Calculated properties

Compound, Functional, Remark, Result
a-Hf0.74Al0.18La0.08O1.25N0.42, r²SCAN+rVV10, a learned potential made the glass; this method failed its lab check; its conductivities tend to be low, Allen-Feldman thermal conductivity (600 K) 0.914 W/(m K)
amorphous C62N16Si14H8 at 2.370 g/cm³, r²SCAN+rVV10, a learned potential made the glass; this method failed its lab check; its conductivities tend to be low, Allen-Feldman thermal conductivity (100 K) 0.406 W/(m K); Allen-Feldman thermal conductivity (150 K) 0.672 W/(m K); Allen-Feldman thermal conductivity (200 K) 0.900 W/(m K); Allen-Feldman thermal conductivity (250 K) 1.08 W/(m K); Allen-Feldman thermal conductivity (400 K) 1.44 W/(m K); Allen-Feldman thermal conductivity (500 K) 1.57 W/(m K)
a-Te52Si48, r²SCAN+rVV10, a learned potential made the glass; this method failed its lab check; its conductivities tend to be low, Allen-Feldman thermal conductivity (100 K) 0.120 W/(m K); Allen-Feldman thermal conductivity (150 K) 0.130 W/(m K); Allen-Feldman thermal conductivity (200 K) 0.136 W/(m K); Allen-Feldman thermal conductivity (250 K) 0.140 W/(m K); Allen-Feldman thermal conductivity (400 K) 0.144 W/(m K); Allen-Feldman thermal conductivity (500 K) 0.145 W/(m K)
a-As41Te41Ge18, r²SCAN+rVV10, a learned potential made the glass; this method failed its lab check; its conductivities tend to be low, Allen-Feldman thermal conductivity (100 K) 0.123 W/(m K); Allen-Feldman thermal conductivity (150 K) 0.129 W/(m K); Allen-Feldman thermal conductivity (200 K) 0.131 W/(m K); Allen-Feldman thermal conductivity (250 K) 0.132 W/(m K); Allen-Feldman thermal conductivity (400 K) 0.134 W/(m K); Allen-Feldman thermal conductivity (500 K) 0.134 W/(m K)
"a-HfO2-Al2O3-La2O3-ZrO2 (19.9 mol% Al2O3, 17.8 mol% ZrO2 and 17.1 mol% La2O3, balance HfO2)", r²SCAN+rVV10, a learned potential made the glass; this method failed its lab check; its conductivities tend to be low, Allen-Feldman thermal conductivity (100 K) 0.378 W/(m K); Allen-Feldman thermal conductivity (150 K) 0.526 W/(m K); Allen-Feldman thermal conductivity (200 K) 0.638 W/(m K); Allen-Feldman thermal conductivity (250 K) 0.719 W/(m K); Allen-Feldman thermal conductivity (400 K) 0.851 W/(m K); Allen-Feldman thermal conductivity (500 K) 0.893 W/(m K)
"a-ZrO2-SiO2-HfO2-TiO2 (35 mol% SiO2, 23 mol% HfO2 and 6 mol% TiO2, balance ZrO2)", r²SCAN+rVV10, a learned potential made the glass; this method failed its lab check; its conductivities tend to be low, Allen-Feldman thermal conductivity (600 K) 0.905 W/(m K)
amorphous Hf88Zr12 oxide, r²SCAN+rVV10, a learned potential made the glass; this method failed its lab check; its conductivities tend to be low, Allen-Feldman thermal conductivity (100 K) 0.427 W/(m K); Allen-Feldman thermal conductivity (150 K) 0.596 W/(m K); Allen-Feldman thermal conductivity (200 K) 0.724 W/(m K); Allen-Feldman thermal conductivity (250 K) 0.818 W/(m K); Allen-Feldman thermal conductivity (400 K) 0.970 W/(m K); Allen-Feldman thermal conductivity (500 K) 1.02 W/(m K)
"a-SiO2-SrO-Al2O3 (33 mol% SrO and 3.1 mol% Al2O3, balance SiO2)", r²SCAN+rVV10, a learned potential made the glass; this method failed its lab check; its conductivities tend to be low, Allen-Feldman thermal conductivity (600 K) 0.775 W/(m K)
amorphous Hf48Sr22Al20Ba10 oxide, r²SCAN+rVV10, a learned potential made the glass; this method failed its lab check; its conductivities tend to be low, Allen-Feldman thermal conductivity (100 K) 0.341 W/(m K); Allen-Feldman thermal conductivity (150 K) 0.451 W/(m K); Allen-Feldman thermal conductivity (200 K) 0.533 W/(m K); Allen-Feldman thermal conductivity (250 K) 0.592 W/(m K); Allen-Feldman thermal conductivity (400 K) 0.687 W/(m K); Allen-Feldman thermal conductivity (500 K) 0.717 W/(m K)
"a-HfO2-Al2O3 (25 mol% Al2O3, balance HfO2)", r²SCAN+rVV10, a learned potential made the glass; this method failed its lab check; its conductivities tend to be low, Allen-Feldman thermal conductivity (100 K) 0.383 W/(m K); Allen-Feldman thermal conductivity (150 K) 0.562 W/(m K); Allen-Feldman thermal conductivity (200 K) 0.705 W/(m K); Allen-Feldman thermal conductivity (250 K) 0.814 W/(m K); Allen-Feldman thermal conductivity (400 K) 0.996 W/(m K); Allen-Feldman thermal conductivity (500 K) 1.05 W/(m K)
"a-ZrO2-HfO2-BaO-Sc2O3 (21.8 mol% HfO2, 17.6 mol% BaO and 3.6 mol% Sc2O3, balance ZrO2)", r²SCAN+rVV10, a learned potential made the glass; this method failed its lab check; its conductivities tend to be low, Allen-Feldman thermal conductivity (100 K) 0.385 W/(m K); Allen-Feldman thermal conductivity (150 K) 0.534 W/(m K); Allen-Feldman thermal conductivity (200 K) 0.642 W/(m K); Allen-Feldman thermal conductivity (250 K) 0.718 W/(m K); Allen-Feldman thermal conductivity (400 K) 0.837 W/(m K); Allen-Feldman thermal conductivity (500 K) 0.872 W/(m K)
amorphous Ge50Si50 oxide, r²SCAN+rVV10, a learned potential made the glass; this method failed its lab check; its conductivities tend to be low, Allen-Feldman thermal conductivity (100 K) 0.399 W/(m K); Allen-Feldman thermal conductivity (150 K) 0.511 W/(m K); Allen-Feldman thermal conductivity (200 K) 0.580 W/(m K); Allen-Feldman thermal conductivity (250 K) 0.627 W/(m K); Allen-Feldman thermal conductivity (400 K) 0.710 W/(m K); Allen-Feldman thermal conductivity (500 K) 0.740 W/(m K)
a-Se62As38, r²SCAN+rVV10, a learned potential made the glass; this method failed its lab check; its conductivities tend to be low, Allen-Feldman thermal conductivity (600 K) 0.157 W/(m K)
"a-In2O3-SiO2-ZnO (29.4 mol% SiO2 and 23.5 mol% ZnO, balance In2O3)", r²SCAN+rVV10, a learned potential made the glass; this method failed its lab check; its conductivities tend to be low, Allen-Feldman thermal conductivity (600 K) 0.771 W/(m K)
a-Si0.94Y0.06O1.09N0.59, r²SCAN+rVV10, a learned potential made the glass; this method failed its lab check; its conductivities tend to be low, Allen-Feldman thermal conductivity (600 K) 1.27 W/(m K)
"a-HfO2-Al2O3-Ta2O5 (19.2 mol% Al2O3 and 13.2 mol% Ta2O5, balance HfO2)", r²SCAN+rVV10, a learned potential made the glass; this method failed its lab check; its conductivities tend to be low, Allen-Feldman thermal conductivity (100 K) 0.365 W/(m K); Allen-Feldman thermal conductivity (150 K) 0.508 W/(m K); Allen-Feldman thermal conductivity (200 K) 0.620 W/(m K); Allen-Feldman thermal conductivity (250 K) 0.705 W/(m K); Allen-Feldman thermal conductivity (400 K) 0.851 W/(m K); Allen-Feldman thermal conductivity (500 K) 0.900 W/(m K)
a-Si0.69Mg0.31O0.68N0.68, r²SCAN+rVV10, a learned potential made the glass; this method failed its lab check; its conductivities tend to be low, Allen-Feldman thermal conductivity (600 K) 1.44 W/(m K)
a-C0.9Si0.1 (mass density 3.299 g cm⁻³), r²SCAN+rVV10, a learned potential made the glass; the glass is under strong stress; this method failed its lab check; its conductivities tend to be low, Allen-Feldman thermal conductivity (600 K) 2.64 W/(m K)
amorphous Al2O3/B2O3-doped SiO2 (19.1 mol% Al2O3 and 4.3 mol% B2O3), r²SCAN+rVV10, a learned potential made the glass; this method failed its lab check; its conductivities tend to be low, Allen-Feldman thermal conductivity (600 K) 1.06 W/(m K)
"a-Al2O3-HfO2-Y2O3 (40.5 mol% Al2O3 and 18.3 mol% Y2O3, balance HfO2)", r²SCAN+rVV10, a learned potential made the glass; this method failed its lab check; its conductivities tend to be low, Allen-Feldman thermal conductivity (100 K) 0.397 W/(m K); Allen-Feldman thermal conductivity (150 K) 0.575 W/(m K); Allen-Feldman thermal conductivity (200 K) 0.711 W/(m K); Allen-Feldman thermal conductivity (250 K) 0.813 W/(m K); Allen-Feldman thermal conductivity (400 K) 0.983 W/(m K); Allen-Feldman thermal conductivity (500 K) 1.04 W/(m K)
a-S43Ge28Te22Se7, r²SCAN+rVV10, a learned potential made the glass; this method failed its lab check; its conductivities tend to be low, Allen-Feldman thermal conductivity (100 K) 0.127 W/(m K); Allen-Feldman thermal conductivity (150 K) 0.138 W/(m K); Allen-Feldman thermal conductivity (200 K) 0.144 W/(m K); Allen-Feldman thermal conductivity (250 K) 0.148 W/(m K); Allen-Feldman thermal conductivity (400 K) 0.152 W/(m K); Allen-Feldman thermal conductivity (500 K) 0.153 W/(m K)
a-S50Ge31Se19, r²SCAN+rVV10, a learned potential made the glass; this method failed its lab check; its conductivities tend to be low, Allen-Feldman thermal conductivity (100 K) 0.150 W/(m K); Allen-Feldman thermal conductivity (150 K) 0.166 W/(m K); Allen-Feldman thermal conductivity (200 K) 0.175 W/(m K); Allen-Feldman thermal conductivity (250 K) 0.180 W/(m K); Allen-Feldman thermal conductivity (400 K) 0.187 W/(m K); Allen-Feldman thermal conductivity (500 K) 0.188 W/(m K)
amorphous Nb2O5/PbO-doped TiO2 (11.1 mol% Nb2O5 and 6.7 mol% PbO), r²SCAN+rVV10, a learned potential made the glass; this method failed its lab check; its conductivities tend to be low, Allen-Feldman thermal conductivity (100 K) 0.465 W/(m K); Allen-Feldman thermal conductivity (150 K) 0.681 W/(m K); Allen-Feldman thermal conductivity (200 K) 0.837 W/(m K); Allen-Feldman thermal conductivity (250 K) 0.950 W/(m K); Allen-Feldman thermal conductivity (400 K) 1.13 W/(m K); Allen-Feldman thermal conductivity (500 K) 1.19 W/(m K)
amorphous Si54Al24Y22 oxynitride with 18% N, r²SCAN+rVV10, a learned potential made the glass; this method failed its lab check; its conductivities tend to be low, Allen-Feldman thermal conductivity (100 K) 0.414 W/(m K); Allen-Feldman thermal conductivity (150 K) 0.592 W/(m K); Allen-Feldman thermal conductivity (200 K) 0.721 W/(m K); Allen-Feldman thermal conductivity (250 K) 0.814 W/(m K); Allen-Feldman thermal conductivity (400 K) 0.978 W/(m K); Allen-Feldman thermal conductivity (500 K) 1.03 W/(m K)
a-Ge44Te35Ag21, r²SCAN+rVV10, a learned potential made the glass; this method failed its lab check; its conductivities tend to be low, Allen-Feldman thermal conductivity (100 K) 0.179 W/(m K); Allen-Feldman thermal conductivity (150 K) 0.189 W/(m K); Allen-Feldman thermal conductivity (200 K) 0.193 W/(m K); Allen-Feldman thermal conductivity (250 K) 0.195 W/(m K); Allen-Feldman thermal conductivity (400 K) 0.197 W/(m K); Allen-Feldman thermal conductivity (500 K) 0.197 W/(m K)
a-Si0.41B0.29N0.3 (mass density 2.800 g cm⁻³), r²SCAN+rVV10, a learned potential made the glass; this method failed its lab check; its conductivities tend to be low, Allen-Feldman thermal conductivity (600 K) 1.19 W/(m K)
"a-SrO-Al2O3-SiO2 (35.3 mol% SiO2 and 17.6 mol% Al2O3, balance SrO)", r²SCAN+rVV10, a learned potential made the glass; this method failed its lab check; its conductivities tend to be low, Allen-Feldman thermal conductivity (600 K) 0.764 W/(m K)
a-Zr0.7La0.3O1.35N0.34, r²SCAN+rVV10, a learned potential made the glass; this method failed its lab check; its conductivities tend to be low, Allen-Feldman thermal conductivity (100 K) 0.441 W/(m K); Allen-Feldman thermal conductivity (150 K) 0.608 W/(m K); Allen-Feldman thermal conductivity (200 K) 0.724 W/(m K); Allen-Feldman thermal conductivity (250 K) 0.804 W/(m K); Allen-Feldman thermal conductivity (400 K) 0.926 W/(m K); Allen-Feldman thermal conductivity (500 K) 0.961 W/(m K)
a-Te45S35P15Ge5, r²SCAN+rVV10, a learned potential made the glass; the alloy has partly unmixed; this method failed its lab check; its conductivities tend to be low, Allen-Feldman thermal conductivity (600 K) 0.133 W/(m K)
"a-In2O3-SiO2-SnO2-WO3 (21 mol% SiO2, 9.7 mol% SnO2 and 8.1 mol% WO3, balance In2O3)", r²SCAN+rVV10, a learned potential made the glass; this method failed its lab check; its conductivities tend to be low, Allen-Feldman thermal conductivity (600 K) 0.780 W/(m K)
a-Se64Sb14Te13S9, r²SCAN+rVV10, a learned potential made the glass; this method failed its lab check; its conductivities tend to be low, Allen-Feldman thermal conductivity (600 K) 0.141 W/(m K)
amorphous Zr84Al16 oxide, r²SCAN+rVV10, a learned potential made the glass; this method failed its lab check; its conductivities tend to be low, Allen-Feldman thermal conductivity (100 K) 0.484 W/(m K); Allen-Feldman thermal conductivity (150 K) 0.700 W/(m K); Allen-Feldman thermal conductivity (200 K) 0.855 W/(m K); Allen-Feldman thermal conductivity (250 K) 0.964 W/(m K); Allen-Feldman thermal conductivity (400 K) 1.14 W/(m K); Allen-Feldman thermal conductivity (500 K) 1.19 W/(m K)